DFT results

With PBEsol, we obtain for wurtzite-kesterite silver zinc tin sulfide (biaxially strained by +1.5% in the (001) plane, cell otherwise fixed) a lowest ω_opt(Γ) (< 0 if imaginary) of 38.75 cm^-1.
With BEEF-vdW, we obtain for GaPSr (P3m1) an elastic tensor component C13 of 26.09 GPa, an elastic tensor component C33 of 57.77 GPa, an elastic tensor component C44 of 32.85 GPa, an isotropic Poisson ratio (VRH) of 0.235, a polycrystalline longitudinal sound velocity of 4.237 km s⁻¹ and a vt (polycrystal) of 2.493 km s⁻¹.
With PET-MAD-S 1.6 (machine-learned potential), we obtain for Li4RaSb2 (R-3m) (under biaxial strain of +0.5% in the (0001) plane) a volume of 26 Å^3/atom.
With PBEsol, we obtain for Ag2GaInSe2Te2 (C2) (under biaxial strain of +2% in the (001) plane) a volume of 29 Å^3/atom.